Compound; Space group; Case; Method; Remark; Result
SrAgCuSi₂; F222, #22; -; HSE12s; -; calculated energy gap 0.0 eV
AgInAl₃; I4mm, #107; -; HSE06; doubtful; mean density of states in a window of roughly ±0.4 eV centred on EF 0.239 states/eV per atom
Sr2NbO4; I4/mmm; at 5 GPa; PBEsol; -; softest optical mode frequency at q = 0 (negative if unstable) 101.0 1/cm
NiCu2Sn2; P-6m2; -; r2SCAN; -; "lattice parameter a 4.289 angstrom; unit cell dimension c 5.091 angstrom; density ρ 8.667 g cm⁻³; mean distance to the closest neighbouring atom 2.507 angstrom"
Li₂BaCaAs₂; P3̄m1, #164; -; MACE-MPA-0 (machine-learned potential); -; volume per atom 24 A^3/atom
Ti₅HfCN₅; P3m1, #156; -; GFN1-xTB (tight binding); -; volume per atom 9 A^3/atom
W₂Ti₂Te₅Se₃; Pm, #6; -; r2SCAN+rVV10; -; calculated energy gap 0.0 eV
Ge₂Si₃C₃; P3m1, #156; +4.5% shear, axes [112̄0] and [11̄00]; HSE06; -; "mean density of states in a window of roughly ±0.2 eV centred on EF 0.203 states/eV per atom; strain energy Es 9.918 meV/atom; shear component of the stress tensor 5.551 GPa"